gaseous CuCl(CO)⁺, doublet, cation of: carbonylchlorocopper by ωB97X-D3(BJ) -> ZPVE 0.226 eV
gaseous NbI2⁺, triplet, cation of: niobium diiodide by ωB97X-D3(BJ) -> ZPVE 0.040 eV
gaseous Zr(OMe)2⁻, doublet, anion of: dimethoxozirconium by ωB97X-D3(BJ) -> ZPVE 2.215 eV
gaseous InCl3(OMe2)⁺, doublet, cation of: trichloro(dimethyl ether)indium by ωB97X-D3(BJ) -> ZPVE 2.335 eV
gaseous AlMe2(CH2tBu), name: dimethyl(neopentyl)aluminium by ωB97X-D3(BJ) -> ZPVE 6.014 eV
gaseous Sn(vinyl)4⁻, doublet, anion of: tetravinyltin by ωB97X-D3(BJ) (remark: the ion is at best metastable) -> ZPVE 4.467 eV
gaseous Sn(NH2)4⁻, doublet, anion of: tetraamidotin by ωB97X-D3(BJ) -> ZPVE 2.682 eV
gaseous NF2⁺, singlet, cation of: nitrogen difluoride by ωB97X-D3(BJ) -> ZPVE 0.213 eV
gaseous Bi(SH)2, name: bis(sulfanyl)bismuth by ωB97X-D3(BJ) -> ZPVE 0.496 eV, harmonic frequency of the softest vibrational mode 99 1/cm, maximum harmonic vibrational wavenumber 2752 1/cm
gaseous Mo(CO)5(PMe3), name: pentacarbonyl(trimethylphosphine)molybdenum by ωB97X-D3(BJ) -> ZPVE 4.293 eV
gaseous Nb(O)H2, name: dihydridooxoniobium by ωB97X-D3(BJ) -> ZPVE 0.395 eV
gaseous Ru(CO)⁻, doublet, anion of: carbonylruthenium by ωB97X-D3(BJ) -> ZPVE 0.202 eV